First-principles data

* SrBi2O6(11-20) surface in P-31m, film 5.6 angstroms in thickness: GGA-PBEsol surface formation energy 0.93 J/m2
* Ta4Al5(110) surface in I4/mmm, film 12.5 angstroms in thickness: r²SCAN-L (remark: doubtful: it includes the strain energy of another functional's geometry) surface formation energy 2.40 J/m2
* Pb3O4(100) surface in Pbam, film 17.0 angstroms in thickness: HSE surface formation energy 0.23 J/m2
* Mg2Zn3Ga4 in Fmmm, (110) surface, 6.6 Å film: HISS (remark: doubtful: it includes the strain energy of another functional's geometry) surface formation energy 0.74 J/m2
* Ca4Ga2Al(10-11) surface in R-3m, film 8.7 angstroms in thickness: MACE-MPA-0 (machine-learned potential) surface formation energy 0.66 J/m2
* RhCuSe4(100) surface in P2/m, film 19.2 angstroms in thickness: HSE (remark: doubtful: it includes the strain energy of another functional's geometry) surface formation energy 0.50 J/m2
* Nb6VPt(100) surface in I4/mmm, film 9.1 angstroms in thickness: PET-OMAD-S (machine-learned potential) surface formation energy 2.18 J/m2
* LaRhAsF(101) surface in P4/nmm, film 7.3 angstroms in thickness: PET-MAD-S 1.6 (machine-learned potential) surface formation energy 1.16 J/m2